Calculated properties

Within RPBE ΔSCF on r²SCAN+rVV10 geometries, a C atom (bonded to 3 H and C) of gaseous propene (isolated molecule) is found to have a core-level C 1s binding energy (from the vacuum level, calibrated to one measured line) of 290.84 eV and a core-level C 1s binding-energy shift (relative to C bonded to 4 H in gaseous CH4) of 0.00 eV. Within r²SCAN+rVV10//rev-vdW-DF2, the reaction (MeCp)* + O* → cyclo[C(CH2)CHCHCHCH]* + OH* on Ir(211) (remark: the same calculation in rev-vdW-DF2 missed its lab check) is found to have an activation barrier from the separately adsorbed reactants of 1.45 eV. Within transition-state theory on ωB97M-V//r²SCAN+rVV10 with a CCSD(T) cluster correction, the ligand transfer F* + SiCl(CH3)3 → Cl* + SiF(CH3)3, which hands Cl to a top Si atom (originally bonded to 3 O and 1 F) on α-cristobalite SiO2(101), θ(F) = 4.9 nm⁻² (1.63 nm² cell) (remark: r2SCAN+rVV10 missed its lab check on barriers) is found to have a log10 of the rate of crossing the barrier in s⁻¹ (from the gas at 1 Torr, per free site, 150 °C) of -20.3, a log10 of the rate of crossing the barrier in s⁻¹ (from the gas at 1 Torr, per free site, 250 °C) of -16.4, a log10 of the rate of crossing the barrier in s⁻¹ (from the gas at 1 Torr, per free site, 350 °C) of -13.7, a log10 of the rate constant of crossing the barrier in s⁻¹ (from the adsorbed state, 150 °C) of -13.7, a log10 of the rate constant of crossing the barrier in s⁻¹ (from the adsorbed state, 250 °C) of -8.9 and a log10 of the rate constant of crossing the barrier in s⁻¹ (from the adsorbed state, 350 °C) of -5.6. S at the CSL interface of Cu(111) with two graphene layers (one solute atom per 0.66 nm², matched at 12:13 surface cells, rotated by 16.1°, graphene strained by -1.5% and -1.5%) was studied in RPBE+D4 (remark: the same calculation in r2SCAN missed its lab check; an idealized interface, with no sites tried inside the graphene), where its Rice-Wang change in the work of separation per solute atom (negative if embrittling) (solute on the Cu fracture surface) equals -0.47 eV. The reaction Si-H* + Ru(EtCp)2 → Si-Ru(EtCp)* + EtCpH (Ru(EtCp)2 = bis(ethylcyclopentadienyl)ruthenium) at a full inhibitor layer of (dimethylamino)trimethylsilane (bound by SiMe3(NMe2) + H* → SiC3H9* + C2H7N; 3.4 per nm²), less one molecule per cell, on Si(100)-(2×1), with one OH and one H on each dimer, and every OH on the same side of the row (1.18 nm² cell) was studied in optB88-vdW//r²SCAN+rVV10 (remark: not checked against measurements), where its transition-state energy (relative to the separated reactants) equals 2.25 eV, its activation barrier (from the adsorbed state) equals 3.51 eV, its reaction energy (from the separated reactants to the adsorbed products) equals 1.20 eV and its reaction energy (from the separated reactants to the separated products) equals 1.10 eV. an isolated pair of neutral As and Sn atoms (lowest electronic state found, relative to the separate atoms) was studied in scalar-relativistic CCSD(T) (remark: not checked against measurements), where its interaction energy (1.4 Å apart) equals 30.39 eV, its interaction energy (1.5 Å apart) equals 19.13 eV, its interaction energy (1.6 Å apart) equals 11.52 eV, its interaction energy (1.8 Å apart) equals 2.906 eV, its interaction energy (2 Å apart) equals -0.794 eV and its interaction energy (2.2 Å apart) equals -2.094 eV. The reaction MoO2Cl2 → MoO2Cl* + Cl* at a full inhibitor layer of butanoic acid (bound by nPrCOOH → C4H7O* + O* + ½ H2; 3.9 per nm²) on bare molybdenum(110) (1.54 nm² cell) was studied in r²SCAN+rVV10 (remark: not checked against measurements; a lower path may exist; the inhibitors move aside, over an unknown barrier; the top may be a constrained point on the way into the layer), where its transition-state energy (relative to the separated reactants) equals -0.41 eV. Within optB88-vdW//rev-vdW-DF2, the reaction SiC* → C* + Si* on Si-terminated tetragonal MoSi2(112) (remark: the same calculation in rev-vdW-DF2 missed its lab check; the surface itself rearranges) is found to have an activation barrier from the adsorbed reactant of 1.14 eV. Within dielectric-dependent range-separated hybrid r²SCAN, Bi adatom on free-standing monolayer 2H-MoSe2 (remark: such values missed their lab check) is found to have a transition level above valence band (+1/0) of 0.67 eV, a transition level below conduction band (+1/0) of 1.76 eV and a transition level relative to the vacuum level (+1/0) of -5.31 eV. An N atom (in H4HfN2; bonded to 2 H and Hf; accepting an H bond from N; one of 2 alike) of the adsorbed product of the step N-H* + N-Hf(NH2)3* → (N)2Hf(NH2)2* + NH3 (earlier: HfCl4 binds at N-H and loses Cl as HCl, then NH3 replaces the grafted group's Cl with NH2, releasing HCl (three times)) on AlN(10-10) with one NH2 on each surface Al atom and one H on each surface N atom (coverage 1.08 per nm²) was studied in PBEsol ΔSCF on r²SCAN+rVV10 geometries (remark: not checked against measurements; the product may have lower forms), where its core-level N 1s binding-energy shift (relative to N bonded to 3 H in gaseous NH3) equals -3.30 eV. Cl_{P} in zinc-blende InP (charge +2, no free-carrier scattering, 1e20 defects/cm³) was studied in HSE06 (partly with r²SCAN force constants) + T-matrix and Boltzmann transport (remark: the same calculation in r2SCAN missed its lab check on dopants that give free carriers; the defect's scattering is probably a little low), where its reduction of the lattice thermal conductivity at 300 K equals 71 % and its added thermal resistivity at 300 K equals 35 m K/kW. Au3SrGe (P4/nmm) (r2SCAN structure) was studied in r²SCAN + Boltzmann transport with a constant mean free path (remark: this method missed its lab check), where its apparent carrier density from the size of the mean Hall coefficient at 295 K equals 2.15 ×10²² cm⁻³ and its Hall mobility at 295 K per nm of mean free path equals 2.04 cm²/(V s). interfacial Mo in the Ru(0001)/Ti-TiN(111) coincidence interface (Ti-terminated TiN) (most stable site, one solute atom per 1.01 nm², matched at 16:13 surface cells, rotated by 13.9°, TiN strained by 0.3% and 0.3%) was studied in DFT (r2SCAN) (remark: an idealized interface, with no sites tried inside the TiN), where its shortest Mo-Ru distance from the solute equals 2.63 Å, its Bader charge of the Mo solute equals 0.86 e, its Hirshfeld magnetic moment of the Mo solute equals 0.00 μB and its Voronoi volume of the Mo solute equals 13.7 Å³. Within HSE06-D3//r²SCAN+rVV10, WF6/bixbyite-In2O3(111) (clean surface) (coverage 0.56 per nm², reacted: split into WF5 (on In and O) and F (on In), 1 W-F bond opened) (remark: not checked against measurements; other products may be lower) is found to have a reactive adsorption energy from the gas (negative if exothermic) of -3.41 eV. Within rev-vdW-DF2, the O in-diffusion saddle point for the Si termination of Mo3Si(110) (1.5 O atoms/nm², between its most stable site up to 2.15 Å deep and that 2.15 to 4.3 Å deep) is found to have a largest displacement of a host atom of 0.46 Å and a strain energy of the host lattice of 1.51 eV. Within DFT (r2SCAN), a free-standing 1.19 nm thick (111) film of Au (Fm-3m) (5 atomic layers) (remark: this method missed its lab check on elements' work functions) is found to have a work function of 5.21 eV.